First-principles data

monoclinic HfO₂, complex of calcium on the hafnium site and nitrogen on the oxygen site (Ca_Hf–N_O), charge +1, spin 1, on the O site with 3 Hf at a mean 2.08 Å, about C1 symmetry, nucleus: O with 4 Hf at 2.13 to 2.28 Å, 2.54 Å from the atom with the most spin | HSE06 | ¹⁷O HFC principal value Aii (lowest in magnitude): -0.59 MHz | intermediate-magnitude principal value of the ¹⁷O hyperfine tensor: -0.73 MHz | largest-magnitude principal value of the ¹⁷O hyperfine tensor: -5.95 MHz | core spin-polarisation contribution to A_iso(¹⁷O): 1.14 MHz
baddeleyite (ZrO₂), complex of chlorine on the oxygen site and tantalum on the zirconium site (Cl_O–Ta_Zr), charge +1, spin 1/2, on the O site with 3 Zr at a mean 2.09 Å, about C1 symmetry, nucleus: O with 1 Ta at 2.09 Å and 3 Zr at 2.17 to 2.26 Å, 2.09 Å from the atom with the most spin | HSE06 | ¹⁷O HFC principal value Aii (lowest in magnitude): 1.57 MHz | intermediate-magnitude principal value of the ¹⁷O hyperfine tensor: 2.03 MHz | largest-magnitude principal value of the ¹⁷O hyperfine tensor: -9.02 MHz | core spin-polarisation contribution to A_iso(¹⁷O): 1.35 MHz
beta-Ga₂O₃, complex of calcium on the gallium site and lithium on the gallium site (Ca_Ga–Li_Ga), charge -2, spin 1/2, on the Ga site with 4 O at a mean 1.84 Å and the Ga site with 6 O at a mean 2.00 Å, about C1 symmetry, nucleus: O with 3 Ga at 1.84 to 1.96 Å, 2.76 Å from the atom with the most spin | HSE06 | ¹⁷O HFC principal value Aii (lowest in magnitude): -0.37 MHz | intermediate-magnitude principal value of the ¹⁷O hyperfine tensor: -0.48 MHz | largest-magnitude principal value of the ¹⁷O hyperfine tensor: -10.6 MHz | core spin-polarisation contribution to A_iso(¹⁷O): 2.45 MHz
alpha-Al₂O₃ [R-3c, #167], complex of calcium on the aluminum site and fluorine on the oxygen site (Ca_Al–F_O), charge -1, spin 1/2, about C1 symmetry, nucleus: O with 4 Al at 1.86 to 2.02 Å, 2.02 Å from the atom with the most spin | HSE06 (remark: this charge is never the stable one) | ¹⁷O HFC principal value Aii (lowest in magnitude): -56.1 MHz | intermediate-magnitude principal value of the ¹⁷O hyperfine tensor: -56.3 MHz | largest-magnitude principal value of the ¹⁷O hyperfine tensor: -70.7 MHz | core spin-polarisation contribution to A_iso(¹⁷O): 2.61 MHz
MgO [Fm-3m], Ga on Mg's site next to Na on Mg's site, charge -1, spin 1/2, about C2v symmetry, nucleus: O with 5 Mg at 2.03 to 2.10 Å and 1 Ga at 2.29 Å, 2.29 Å from the atom with the most spin, mean of 2 alike | HSE06 (remark: this charge is never the stable one) | ¹⁷O HFC principal value Aii (lowest in magnitude): -110 MHz | intermediate-magnitude principal value of the ¹⁷O hyperfine tensor: -110 MHz | largest-magnitude principal value of the ¹⁷O hyperfine tensor: -143 MHz | core spin-polarisation contribution to A_iso(¹⁷O): 6.79 MHz
α-quartz SiO₂ [P3₂21, #154], complex of gallium on the silicon site and copper in an interstitial position (Ga_Si–Cuᵢ), charge +1, spin 1/2, about C1 symmetry, nucleus: O with 2 Si at 1.63 to 1.64 Å, 2.67 Å from the atom with the most spin | HSE06 | ¹⁷O HFC principal value Aii (lowest in magnitude): -6.97 MHz | intermediate-magnitude principal value of the ¹⁷O hyperfine tensor: -7.11 MHz | largest-magnitude principal value of the ¹⁷O hyperfine tensor: -13.9 MHz | core spin-polarisation contribution to A_iso(¹⁷O): 1.43 MHz
hafnon (HfSiO₄), complex of boron on the silicon site and hydrogen in an interstitial position (B_Si–Hᵢ), charge -1, spin 1/2, about C1 symmetry, nucleus: O with 1 Si at 1.65 Å and 2 Hf at 2.08 to 2.26 Å, 2.81 Å from the atom with the most spin | HSE06 (remark: this charge is never the stable one) | ¹⁷O HFC principal value Aii (lowest in magnitude): -38.5 MHz | intermediate-magnitude principal value of the ¹⁷O hyperfine tensor: -38.6 MHz | largest-magnitude principal value of the ¹⁷O hyperfine tensor: -60.1 MHz | core spin-polarisation contribution to A_iso(¹⁷O): 4.98 MHz